DFT results

At the HSE06-D3(BJ) on r²SCAN+rVV10 geometries level, a bilayer of GaSe-type GaInSe2 (Se-In-Ga-Se from the bottom) on ZrSe2 midway between AbC AbbA and AbC BccB stacking (stacking order: bottom → top, anions: uppercase, in-plane lattices: strained to match) (remark: not checked against measurements; sensitive to the layer spacing, which this method didn't relax) shows an energy relative to AbC AbbA stacking of 34.10 meV per unit cell. At the r²SCAN+rVV10 level, a bilayer of GaSe-type Ga2SSe (Se-Ga-Ga-S from the bottom) on HfS2 with its upper layer shifted 1/6 of the cell's long diagonal from AbC CaaC stacking (planes lettered upward from the bottom, anions in caps, common lattice by strain, AbC AbbA at slide fraction 1/3) (remark: not checked against measurements) shows an energy relative to AbC AbbA stacking of 41.47 meV per unit cell, a perpendicular distance between facing atomic planes of neighbouring layers of 3.498 Å and a potential step ΔV (upper minus lower vacuum) of -135.8 mV. According to r²SCAN+rVV10, a bilayer of GaSe-type GaInS2 (S-In-Ga-S from the bottom) on SnSe2 with its upper layer shifted 1/6 of the cell's long diagonal from AbC CaaC stacking (sites lettered from the bottom, anions in capitals, strained to a common lattice, AbC AbbA is at 1/3) (remark: not checked against measurements) has an energy relative to AbC AbbA stacking of 45.36 meV per unit cell, a perpendicular distance between facing atomic planes of neighbouring layers of 3.514 Å and a potential step ΔV (upper minus lower vacuum) of 334.9 mV. At the LDA level, a bilayer of GaSe-type Ga2SSe (Se-Ga-Ga-S from the bottom) on ZrS2 midway between AbC AbbA and AbC BccB stacking (sites lettered from the bottom, anions in capitals, strained to a common lattice) (remark: not checked against measurements) shows an energy relative to AbC AbbA stacking of 25.08 meV per unit cell, a perpendicular distance between facing atomic planes of neighbouring layers of 3.052 Å and a potential step ΔV (upper minus lower vacuum) of -60.4 mV. According to r²SCAN+rVV10, a bilayer of GaSe-type GaInS2 (S-In-Ga-S from the bottom) on PtSe2 with its upper layer shifted 5/6 of the cell's long diagonal from AbC CaaC stacking (planes lettered upward from the bottom, anions in caps, common lattice by strain, AbC AbbA at slide fraction 1/3) (remark: not checked against measurements) has an energy relative to AbC AbbA stacking of 43.69 meV per unit cell, a perpendicular distance between facing atomic planes of neighbouring layers of 3.491 Å and a potential step ΔV (upper minus lower vacuum) of 428.0 mV. At the r²SCAN+rVV10 level, a bilayer of GaSe-type Ga2SSe (Se-Ga-Ga-S from the bottom) on PtSe2 in AbC BccB stacking (stacking order: bottom → top, anions: uppercase, in-plane lattices: strained to match) (remark: not checked against measurements) shows an energy relative to AbC AbbA stacking of -4.62 meV per unit cell, a perpendicular distance between facing atomic planes of neighbouring layers of 3.248 Å, a potential step ΔV (upper minus lower vacuum) of -105.1 mV, a rigid-layer shear mode frequency of 13.5 cm-1, a rigid-layer LBM frequency of 26.2 cm-1 and an areal density of electrons transferred from the bottom to the top layer of -3.19 ×10¹² cm⁻².